Simulation summary

[ωB97M-V//ωB97X-D3(BJ)] bond cleavage in gaseous RuH2⁻ yielding RuH⁻ and a neutral H atom (remark: not checked against measurements; spin-contaminated): dissociation energy at 0 K = 3.02 eV
[ωB97M-V//ωB97X-D3(BJ)] the gas-phase dissociation Co(NH2)⁻ → Co + NH2⁻ (remark: not checked against measurements): dissociation energy at 0 K = 3.17 eV
[ωB97M-V//ωB97X-D3(BJ)] the gas-phase dissociation SnMe(OMe)2⁺ → Sn(OMe)2 + CH3⁺ (remark: not checked against measurements): dissociation energy at 0 K = 3.51 eV
[ωB97M-V//ωB97X-D3(BJ)] removal of one neutral iodine atom from LuI2⁺ in vacuum to leave LuI⁺ (remark: not checked against measurements): dissociation energy at 0 K = 3.22 eV
[ωB97M-V//ωB97X-D3(BJ)] the gas-phase dissociation CrMe2⁻ → CrMe + CH3⁻ (remark: not checked against measurements): dissociation energy at 0 K = 2.92 eV
[ωB97M-V//ωB97X-D3(BJ)] gas-phase unimolecular decomposition of the SiCl(NH2)3 cation to Si(NH2)3 + Cl⁺ (remark: not checked against measurements): dissociation energy at 0 K = 9.19 eV
[ωB97M-V//ωB97X-D3(BJ)] the gas-phase dissociation InMe2(StBu)⁺ → InMe(StBu)⁺ + CH3 (remark: not checked against measurements): dissociation energy at 0 K = 0.93 eV
[ωB97M-V//ωB97X-D3(BJ)] gas-phase dissociation PCl2(OEt)⁻ → PCl(OEt) + Cl⁻ (remark: not checked against measurements): dissociation energy at 0 K = 0.83 eV
[ωB97M-V//ωB97X-D3(BJ)] the gas-phase dissociation BeCl2⁺ → BeCl + Cl⁺ (remark: not checked against measurements): dissociation energy at 0 K = 6.51 eV
[ωB97M-V//ωB97X-D3(BJ)] unimolecular decomposition of the isolated Ir(PF3)4 cation to Ir(PF3)3 + PF3⁺ (remark: not checked against measurements): dissociation energy at 0 K = 6.18 eV
[ωB97M-V//ωB97X-D3(BJ)] gas-phase dissociation MoMeCl3⁺ → MoCl3 + CH3⁺ (remark: not checked against measurements): dissociation energy at 0 K = 3.42 eV
[ωB97M-V//ωB97X-D3(BJ)] gas-phase dissociation Pd(acac)⁻ → Pd⁻ + acac, acac: acetylacetonato (remark: not checked against measurements): dissociation energy at 0 K = 3.01 eV
[ωB97M-V//ωB97X-D3(BJ)] gas-phase dissociation SiMe(vinyl)⁻ → Si(vinyl)⁻ + CH3 (remark: not checked against measurements): dissociation energy at 0 K = 2.87 eV
[ωB97M-V//ωB97X-D3(BJ)] bond cleavage in gaseous AsS2⁻ yielding AsS⁻ and a neutral S atom (remark: not checked against measurements): dissociation energy at 0 K = 4.26 eV
[ωB97M-V//ωB97X-D3(BJ)] gas-phase dissociation TeH(OEt)⁻ → TeH⁻ + OEt (remark: not checked against measurements; a structure keeps a stray imaginary mode): dissociation energy at 0 K = 0.69 eV
[ωB97M-V//ωB97X-D3(BJ)] the gas-phase dissociation CFCl⁻ → CCl + F⁻ (remark: not checked against measurements): dissociation energy at 0 K = 2.68 eV